At the DFT-PBEsol level, SnGe2SeTe2 (#8) (uniaxial strain ∥ [010]: -0.75%) shows a volume per atom of 26 Å³/atom.

According to r2SCAN+D3(BJ), Hf2SnS4Te2 (#156) has a volume per atom of 25 Å³/atom.

According to rVV10, Ta2O5 (#2) (cell parameters taken from V2O5) has an electron effective mass of 1.43 mₑ.

At the DFT-PBEsol level, LiZrCoSi (F-43m) shows a volume per atom of 13 Å³/atom.

According to DFT-HSE06, Hf2OsIn (#123) has a formation enthalpy of -0.4 eV atom⁻¹.

At the HISS level, Ni2Cu3 (#71) (-1% equibiaxial strain in (100)) shows a volume per atom of 12 Å³/atom.

According to DFT (LDA), CaSc2In4 (#139) has an electronic DOS in a window of about ±0.2 eV centered on the Fermi energy of 0.853 states/eV per atom.

At the DFT-PBEsol level, WAlS4 (#65) shows a volume per atom of 19 Å³/atom.